First-principles data

Ag3Hg2In3Te2Se6 (P1) was studied in HISS, where its CBM effective mass equals 0.09 m0. A neutral tellurium-on-selenium antisite (next to 3 Mo) in a sheet of WMo2Se3Te3 (27-atom supercell) was studied in HSE06, where its geometric thickness (center to center of the outermost atoms) equals 3.793 angstrom, its mean outward relaxation of the nearest neighbours around the defect equals 0.022 angstrom and its largest host-atom relaxation distance equals 0.066 angstrom. A neutral yttrium monovacancy (next to 3 As and 3 Te) in Y8As3Te4Se (R-3m) (32-atom supercell, referenced to the pure elements) was studied in HSE06 (remark: doubtful: it includes the strain energy of another functional's geometry), where its defect formation energy equals 2.26 eV. Mn2Fe (C2/m) was studied in PBEsol (remark: without LO-TO splitting), where its highest phonon wavenumber at q = 0 (without LO–TO splitting) equals 328 cm^-1.